Q: What does detailed balance with unit sticking on RPBE//rev-vdW-DF2 give for Ni(CH2CHCH2)2 adsorbed on Al-terminated NiAl(100) (remark: the same calculation in rev-vdW-DF2 missed its lab check on binding energies)?
A: The log₁₀ of the desorption rate coefficient in s⁻¹ at 200 °C is -3.9, the log₁₀ of the desorption rate coefficient in s⁻¹ at 300 °C is 0.1 and the log₁₀ of the desorption rate coefficient in s⁻¹ at 400 °C is 2.8.

Q: What does detailed balance with unit sticking on rev-vdW-DF2 give for CH3 on (110)-oriented tetragonal MoSi2 with a mixed Mo/Si terminating layer (remark: this method missed its lab check on binding energies)?
A: The log₁₀ of the desorption rate coefficient in s⁻¹ at 200 °C is -4.0, the log₁₀ of the desorption rate coefficient in s⁻¹ at 300 °C is -0.4 and the log₁₀ of the desorption rate coefficient in s⁻¹ at 400 °C is 2.1.

Q: What does detailed balance with unit sticking on optB88-vdW//rev-vdW-DF2 give for adsorbed [Al(CH3CH(CH2)CH3)2(acac)] on the aluminum/ruthenium-terminated (110) surface of RuAl (acac: acetylacetonate) (remark: the same calculation in rev-vdW-DF2 missed its lab check on binding energies)?
A: The log₁₀ of the desorption rate coefficient in s⁻¹ at 200 °C is -4.8, the log₁₀ of the desorption rate coefficient in s⁻¹ at 300 °C is -0.1 and the log₁₀ of the desorption rate coefficient in s⁻¹ at 400 °C is 3.2.

Task: estimate the detailed balance with unit sticking on optB88-vdW//rev-vdW-DF2 result for CH3N(CH3)CH2C(CH3)O adsorbed on Al-terminated Ni2Al3(10-11) (remark: the same calculation in rev-vdW-DF2 missed its lab check on binding energies).
Answer: log₁₀ of the desorption rate coefficient in s⁻¹ at 200 °C -14.0, log₁₀ of the desorption rate coefficient in s⁻¹ at 300 °C -8.0 and log₁₀ of the desorption rate coefficient in s⁻¹ at 400 °C -3.8